* Ti₄NiC₂ in No. 63: DFT (r2SCAN) bulk modulus 195 GPa
* doubly ordered perovskite NaHoNiWO₆: r2SCAN+U elastic constant (C44) 74.8 GPa, elastic constant (C55) 70.9 GPa, elastic constant (C66) 79.9 GPa, elastic constant (C15) 4.7 GPa, elastic constant (C25) -2.5 GPa, elastic constant (C35) 12.1 GPa
* ZnGa₂Te₂S₂ in No. 1: hybrid DFT (HSE06) theoretical least direct gap 2.39 eV, theoretical band gap with spin-orbit coupling 2.29 eV, theoretical least direct gap with spin-orbit coupling 2.29 eV
* C₈H₇O₂RbTe in No. 14: r2SCAN+rVV10 hole mass (at 18° from the normal to the ab plane) 1.2 m_e, hole mass (along b) 2.9 m_e, hole mass (at 18° from a) 33 m_e